| compound | case | theory | remark | result |
|---|---|---|---|---|
| gas-phase dissociation MgCp(SMe) → MgCp + SMe | - | CCSD(T)//ωB97X-D3(BJ) | not checked against measurements | bond dissociation energy at 0 K 3.29 eV |
| amorphous Ga-Zn-O with Ga:Zn = 2:1 | O atom (bonded to 2 Ga and 1 Zn; 3.62 Å from the defect) at interstitial H (charge +1; as a hydroxyl; nearest metals Ga at 2.3 Å, Zn at 2.5 Å, Zn at 2.5 Å, Ga at 2.9 Å and Ga at 3.1 Å) | LAK on r2SCAN geometries | such values missed their lab check; a learned potential made the glass | ¹⁷O quadrupolar coupling constant C_Q 4.21 MHz |
| reconstructed β-Si3N4(0001) without any termination | one impact of a neutral 50 eV Ar atom, normal incidence, aimed at a point 0.1 Å from the middle of the widest gap between the top atoms, trajectory passing 0.24 Å from N 1.7 Å below the top and 1.54 Å from Si 1.9 Å below the top, slab at 0 K, at peak force on the projectile | r2SCAN molecular dynamics | the slab is thin for this impact; one trajectory, not a mean | depth of the projectile relative to the highest host atom (positive below, negative above) 0.27 Å |
| reaction SiH3N(CH3)2* → N(CH3)2* + SiH3* on Ni-terminated δ-Ni2Si(100) (axes b < a < c) precovered with 5.7 Cl per nm² | surface cell area 1.05 nm² | harmonic transition-state theory on optB88-vdW//rev-vdW-DF2 | the same calculation in rev-vdW-DF2 missed its lab check on clean surfaces' barriers; the layer rearranges into a higher form than its reference, and a lower one may exist; may be too fast, as any rise to the separated fragments isn't counted | base-10 logarithm of the reaction probability per incident gas molecule at 300 °C, if not blocked by the layer 0.0 |